Simulation summary

We ran MACE-MPA-0 (machine-learned potential) on MnFe3Ni2Ge2 (space group Fmmm) and found that its E_f is -0.1 eV/atom.
We ran PBEsol on orthorhombic HfZr3 (space group Pmm2, no. 25) and found that its E_f is 0.0 eV/atom.
We ran r2SCAN on K5AuO2Te (space group P4/mmm) and found that its E_f is -1.2 eV/atom.
We ran HSE06 on rhombohedral Sc3Sb2 (space group R-3m, no. 166) and found that its E_f is -0.8 eV/atom.
We ran PBEsol on cubic YAu2Tl (space group Fm-3m, no. 225) and found that its E_f is -0.6 eV/atom.
We ran HSE06 on rhombohedral TiNbP2 (space group R3m, no. 160) and found that its E_f is -1.1 eV/atom.
When hexagonal HfWSe2Te2 (space group P-6m2, no. 187) is calculated with HSE06 (remark: doubtful: it includes the strain energy of another functional's geometry), the E_f is -0.5 eV/atom.
We ran SevenNet-0 (machine-learned potential) on rhombohedral CsRb2AsF6 (space group R3, no. 146) and found that its E_f is -2.5 eV/atom.
When tetragonal LiBiTi2O6 (space group P4mm, no. 99) is calculated with SevenNet-0 (machine-learned potential), the E_f is -2.5 eV/atom.
When rhombohedral Pt3Se8 (space group R-3, no. 148) is calculated with HSE06, the E_f is -0.2 eV/atom.
We ran HSE06 on CaHfGa (space group P4/nmm) and found that its E_f is -0.3 eV/atom.
We ran HSE06 on rhombohedral MnCaSe2 (space group R-3m, no. 166) (remark: not the ground state) and found that its E_f is -1.6 eV/atom.
When orthorhombic Ga2SSe2 (space group Imm2, no. 44) is calculated with HSE06, the E_f is -0.7 eV/atom.
When triclinic Sr2Se3S3 (space group P1, no. 1) is calculated with PET-MAD-S 1.6 (machine-learned potential), the E_f is -1.2 eV/atom.
When La2Ru2GeSi (space group P4mm) is calculated with MS-PBEl, the E_f is -0.8 eV/atom.
When tetragonal AgCuCdSiTe4 (space group I-4, no. 82) is calculated with LDA, the E_f is -0.1 eV/atom.
When cubic NiAu2Zn (space group Fm-3m, no. 225) is calculated with mBEEF, the E_f is -0.1 eV/atom.
When rhombohedral Na2TiTeO6 (space group R3, no. 146) is calculated with r2SCAN, the E_f is -2.1 eV/atom.
We ran PBEsol on monoclinic Ga3AlN3As (space group Cm, no. 8) and found that its E_f is -0.5 eV/atom.
When tetragonal CaAl2Se4 (space group I-42m, no. 121) is calculated with PET-OMAD-S (machine-learned potential), the E_f is -1.1 eV/atom.
When triclinic Zn2SnSiAs3P (space group P1, no. 1) is calculated with PBEsol, the E_f is -0.2 eV/atom.
When orthorhombic H5NI2 (space group Imm2, no. 44) is calculated with rVV10, the E_f is -0.4 eV/atom.
We ran LDA on hexagonal Hf2OS (space group P63/mmc, no. 194) (remark: doubtful: it includes the strain energy of another functional's geometry) and found that its E_f is -2.1 eV/atom.
When orthorhombic Mg4S2SeTe (space group Amm2, no. 38) is calculated with PBEsol, the E_f is -1.2 eV/atom.
When monoclinic Ca4Mg2SbAsBi2 (space group Cm, no. 8) is calculated with PBEsol, the E_f is -0.9 eV/atom.
We ran PBEsol on monoclinic Na2ScPS4 (space group P2/m, no. 10) and found that its E_f is -1.1 eV/atom.
We ran HSE06 on rhombohedral In4GaP4Sb (space group R3m, no. 160) and found that its E_f is -0.3 eV/atom.
We ran optB88-vdW on orthorhombic Sc2HfZrTi4Sb4 (space group Amm2, no. 38) and found that its E_f is -0.6 eV/atom.
When trigonal Li3ScBi2 (space group P-3m1, no. 164) is calculated with PBEsol, the E_f is -0.6 eV/atom.
We ran r²SCAN+D3(BJ)+SOC on tetragonal HfThBr8 (space group I-4m2, no. 119) (remark: doubtful: it includes the strain energy of another functional's geometry) and found that its E_f is -1.9 eV/atom.
When orthorhombic Hf2ZrAu3Ag3Zn3 (space group Imm2, no. 44) is calculated with PET-OMat-S (machine-learned potential), the E_f is -0.3 eV/atom.
We ran SOGGA11 on AlPt2Si2 (space group C2/m) and found that its E_f is -0.6 eV/atom.